DFT results

* bare Ru(0001) surface, Cl atom (in Cl4Mo; bonded to Mo, and to 2 Ru of the surface; one of 2 alike) of the adsorbed product of the step MoCl5 → MoCl4* + Cl*, adsorbate coverage of 0.99 per nm²: r2SCAN ΔSCF on r2SCAN+rVV10 geometries (remark: not checked against measurements; the product may have lower forms) Cl 2p3/2 core-level shift (CLS) from Cl bound to H in gas-phase HCl after conversion to the vacuum scale by adding the adsorbate-free surface's work function -3.33 eV, Cl 2p3/2 initial-state shift vs. H-bound Cl in HCl(g), adsorbate-free surface work function added 0.99 eV, final-state effect on the Cl 2p3/2 core-electron binding energy shift from Cl bonded to H in gaseous HCl, with energy scales aligned by adding the adsorbate-free surface's work function -4.32 eV
* Cl-terminated Si(100)-(2×1) (one Cl per dimer atom), Cl atom (bonded to Si of the surface; Cl-surface Si 2.08 Å) of reacted Cl2 (split into 2 × Cl (on Si)), adsorbate coverage of 0.85 per nm²: PBEsol ΔSCF on r2SCAN+rVV10 geometries (remark: not checked against measurements; other products may be lower) Cl 2p3/2 binding energy shift relative to Cl bonded to Cl in gas-phase Cl2 -3.55 eV
* adsorbate-free wurtzite-type ZnO(10-10), Cl atom (bonded to 3 Zn of the surface) of the adsorbed product of the step MoO2Cl* → MoO2* + Cl* (earlier: MoO2Cl2 dissociates at its bond to Cl), adsorbate coverage of 0.75 per nm²: HSE06 ΔSCF on r2SCAN+rVV10 geometries (remark: not checked against measurements; the product may have lower forms) Cl 2p3/2 core-electron binding energy shift (ΔCEBE) relative to Cl bound to Mo in an isolated MoO2Cl2 molecule -2.12 eV
* bare anatase TiO2(101), Cl atom (bonded to Ti of the surface) of the adsorbed product of the step MoO2Cl* → MoO2* + Cl* (earlier: MoO2Cl2 dissociates at its bond to Cl), coverage 0.86 per nm²: PBEsol ΔSCF on r2SCAN+rVV10 geometries (remark: not checked against measurements; the product may have lower forms) Cl 2p3/2 core-electron binding energy shift (ΔCEBE) relative to Cl bound to Mo in an isolated MoO2Cl2 molecule -3.43 eV